crystal & space group & theory & remark & highest Γ-point phonon frequency [1/cm] \\
\hline
BaMgSi & Pnma & r²SCAN & without LO-TO splitting & 265 \\
Mg5MnSe6 & #12 & r²SCAN & without LO-TO splitting & 314 \\
Bi2CuIrO8 & Cmmm & r²SCAN & without LO-TO splitting & 659 \\
Sm3Au3Sb4 & #220 & r2SCAN+rVV10 & without LO-TO splitting & 170 \\